Calculated properties

At the TPSS level, BaAl4 (I4/mmm) (remark: doubtful: it includes the strain energy of another functional's geometry) shows an E_form of -0.22 eV atom⁻¹. Experimentally, BaAl4 (I4/mmm) has a formation enthalpy of -28 kcal/mol (298 K).

At the DFT (LDA) level, ordered In0.25Al0.75P0.25Sb0.75 (R3m) shows an E_form of -0.22 eV atom⁻¹.

At the r2SCAN-L level, AlP (P42/mnm) shows an E_form of -0.67 eV atom⁻¹. When AlP (F-43m) is measured, the formation enthalpy is -166.5 kJ/mol (single crystal, 298 K).

At the OFR2 level, Ni3PtN (Pm-3m) shows an E_form of -0.08 eV atom⁻¹.

At the DFT (r2SCAN) level, LiGa3As2Te2 (P-4m2) shows an E_form of -0.57 eV atom⁻¹.

At the r2SCAN+rVV10 level, Cd6STe5 (C222) shows an E_form of -0.55 eV atom⁻¹.

According to hybrid DFT (HSE06), LiAsSe2 (R3m) has an E_form of -0.50 eV atom⁻¹.

At the DFT-PBEsol level, ordered In0.2Al0.8Sb0.6As0.4 (I-4m2) shows an E_form of -0.18 eV atom⁻¹.